DFT results

With transition-state theory on optB88-vdW//r2SCAN+rVV10, we obtain for the reaction O-H* + Ru(dmpd)2 → O-Ru(dmpd)* + Hdmpd (Ru(dmpd)2 = bis(2,4-dimethylpentadienyl)ruthenium) at a full inhibitor layer of (dimethylamino)trimethylsilane (bound by SiMe3(NMe2) + H* → SiC3H9* + C2H7N; 2.8 per nm²) on amorphous SiO2 surface with an OH density of 4.1 nm⁻² (A = 1.45 nm², P = 10 Pa) (remark: not checked against measurements; from a constrained structure, not a true saddle; one patch of a glass that a learned potential made; the slab has a lower form; with estimated vibrations) an Arrhenius activation energy of the surface reaction starting from the adsorbed state at 250 °C of 3.22 eV, a log10[k(250 °C)/s⁻¹] for the adsorbed precursor state reacting of -17.5 and a log10 of the reactive sticking probability at 250 °C of -29.4.

Calculations on the reaction OH* + ethanedithiol → C2H5S2* + H2O (ethanedithiol = 1,2-ethanedithiol) on amorphous Al2O3 surface with an OH density of 7.2 nm⁻² (A = 1.11 nm², P = 10 Pa) with transition-state theory on ωB97M-V//r2SCAN+rVV10 (remark: r2SCAN+rVV10 missed its lab check on sticking probabilities; one patch of a glass that a learned potential made; the slab has a lower form) yield an Arrhenius activation energy of the surface reaction starting from the adsorbed state at 250 °C of 0.58 eV, a log10[k(250 °C)/s⁻¹] for the adsorbed precursor state reacting of 5.8, a common logarithm of the rate coefficient for the reverse process (per second) at 250 °C of 9.7 and a log10 of the reactive sticking probability at 250 °C of -3.9.

With transition-state theory on r2SCAN+rVV10, we obtain for the reaction [C2H4S2]H* + MoO2Cl2 → [C2H4S2]MoO2Cl* + HCl at a full inhibitor layer of 1,2-ethanedithiol (bound by ethanedithiol + NH2* → C2H5S2* + NH3; 3.4 per nm²), less one molecule per cell, on a-Si3N4 slab terminated by NH2 (4.3 nm⁻²) and NH (4.3 nm⁻²) (A = 1.16 nm², P = 10 Pa) (remark: not checked against measurements; its edge-sharing tetrahedra may be unusually reactive; one patch of a glass that a learned potential made; the reference layer relaxed to a lower form; the slab has a lower form; with estimated vibrations) an Arrhenius activation energy of the surface reaction starting from the adsorbed state at 400 °C of 0.97 eV, a lg(A/s⁻¹) for the forward reaction of the adsorbed reactant, T = 400 °C of 14.3, a log10[k(400 °C)/s⁻¹] for the adsorbed precursor state reacting of 7.1, a common logarithm of the rate coefficient for the reverse process (per second) at 400 °C of 10.8 and a log10 of the reactive sticking probability at 400 °C of -5.6.

Calculations on the reaction [C4H11O3P]* + Ru(PhEt)(Et-chd) → [C4H11O3P]Ru(PhEt)* + Et-chd (Ru(PhEt)(Et-chd) = (1-ethyl-1,4-cyclohexadiene)(ethylbenzene)ruthenium) at a full inhibitor layer of butylphosphonic acid (bound by BuPO3H2 → PC4H10O3* + ½ H2; 5.7 per nm²) on pristine Ru(0001) (A = 1.57 nm², P = 10 Pa) with transition-state theory on optB88-vdW//r2SCAN+rVV10 (remark: not checked against measurements; crowded by its periodic images; from a constrained structure, not a true saddle; its electronic state is in doubt; the reference layer relaxed to a lower form; with estimated vibrations) yield an Arrhenius activation energy of the surface reaction starting from the adsorbed state at 250 °C of 6.89 eV and a log10[k(250 °C)/s⁻¹] for the adsorbed precursor state reacting of -51.4.

Calculations on the reaction Ru(chd)(CO)3 → Ru(chd)(CO)2* + CO (Ru(chd)(CO)3 = tricarbonyl(1,3-cyclohexadiene)ruthenium) on TiN(111), with a full layer of O in the places of the next N, and H on one O in three (0.93 nm² cell, gas at 10 Pa) with transition-state theory on optB88-vdW//r2SCAN+rVV10 (remark: r2SCAN+rVV10 missed its lab check on sticking probabilities) yield an Arrhenius activation energy of the surface reaction starting from the adsorbed state at 250 °C of 1.55 eV, a log10[k(250 °C)/s⁻¹] for the adsorbed precursor state reacting of -0.3, a common logarithm of the rate coefficient for the reverse process (per second) at 250 °C of 8.2 and a log10 of the reactive sticking probability at 250 °C of -10.3.

Calculations on the reaction Mo(NtBu)2(NMe2)2 → Mo(NtBu)2(NMe2)* + NMe2* (Mo(NtBu)2(NMe2)2 = bis(tert-butylimido)bis(dimethylamido)molybdenum) at a full inhibitor layer of ethanol (bound by EtOH → C2H5O* + ½ H2; 6.7 per nm²), less one molecule per cell, on pristine W(110) (A = 1.48 nm², P = 10 Pa) with transition-state theory on optB88-vdW//r2SCAN+rVV10 (remark: not checked against measurements; its electronic state is in doubt; the reference layer relaxed to a lower form; with estimated vibrations) yield an Arrhenius activation energy of the surface reaction starting from the adsorbed state at 250 °C of 2.96 eV, a log10[k(250 °C)/s⁻¹] for the adsorbed precursor state reacting of -19.3 and a base-10 logarithm of the per-site forward rate in s⁻¹ at 250 °C, assuming no reverse reaction of -25.8.

With transition-state theory on optB88-vdW//r2SCAN+rVV10, we obtain for the reaction Si2Cl6 → Si(SiCl3)Cl2* + Cl* at a full inhibitor layer of butanethiol (bound by BuSH → C4H9S* + ½ H2; 6.1 per nm²) on pristine Cu(111) (A = 1.48 nm², P = 10 Pa) (remark: not checked against measurements; a surface atom is drawn up, over an unknown barrier; from a constrained structure, not a true saddle; its electronic state is in doubt; with estimated vibrations) an Arrhenius activation energy of the surface reaction starting from the adsorbed state at 400 °C of 2.21 eV, a log10[k(400 °C)/s⁻¹] for the adsorbed precursor state reacting of -3.5 and a log10 of the reactive sticking probability at 400 °C of -17.3.